{"formula": "orthorhombic ordered CdTe₀.₂₅Se₀.₇₅", "sg": "Pmm2", "xc": "r2SCAN+rVV10", "energy of the cheapest swap of two unlike atoms [eV]": 3.59}
{"formula": "SrCaZn2As3", "sg": "C2/m", "case": "interstitial S", "xc": "the study of a defect (r2SCAN, against HSE06's band edges)", "defect's formation energy in mid-gap, under the growth that favours it [eV]": 2.64, "interstitial's formation energy in mid-gap, from its element [eV]": 0.22}
{"formula": "triclinic NdY₃Mo₈O₃₀", "sg": "P1", "xc": "HSE06", "energy of formation [eV/atom]": -2.44}
{"formula": "cubic Ni₆GaSi", "sg": "Fm3̄m", "xc": "r²SCAN", "largest atomic moment [μB]": 0.26, "magnetisation [T]": 0.17, "size of the spin polarisation at Fermi level [%]": 70, "lead of parallel spins over the best other order [meV per magnetic atom]": 10}
{"formula": "rhombohedral La₆MoO₁₂", "sg": "R3̄", "xc": "HSE06", "calculated band gap [eV]": 3.72}
{"formula": "tetragonal LuCrO₄", "sg": "I4₁/a", "xc": "r2SCAN+U", "largest atomic moment [μB]": 0.81, "magnetisation [T]": 0.00, "lead of parallel spins over the best other order [meV per magnetic atom]": -2}
{"formula": "rhombohedral CuNbN₂", "sg": "R3̄m", "xc": "HSE06 with spin-orbit coupling where it matters, over all directions", "mean electron mass [m_e]": 0.40}
{"formula": "orthorhombic Pd₂Se₃", "sg": "Cmcm", "xc": "r2SCAN+rVV10", "energy of formation [eV/atom]": -0.32}
{"formula": "tetragonal Li₂BeGeO₄", "sg": "I4̄", "xc": "derived from HSE06, and from the study of self-trapping (r2SCAN, with the carrier's self-interaction removed), with any spin-orbit correction", "calculated band gap, with any spin-orbit shift, less the depth of the self-trapped hole's level [eV]": 4.20}
{"formula": "tetragonal Ba₂₄OsV₇O₄₀", "sg": "I4̄m2", "xc": "r2SCAN+U", "energy of formation [eV/atom]": -2.86}
{"formula": "paratellurite (TeO₂)", "case": "no spin", "xc": "r2SCAN+U", "density [g/cm³]": 5.86, "experiment": "TeO2 (tetragonal 422, P41212): density = 5990 kg/m³"}
{"formula": "tetragonal Ti₂WGa(001)", "sg": "P4/mmm", "xc": "r²SCAN", "remark": "on the Ti side of (001), nearest to Ti", "barrier to splitting adsorbed H2O in r2SCAN [eV]": 0.16, "transition-state energy for splitting H2O in r2SCAN [eV]": -0.638}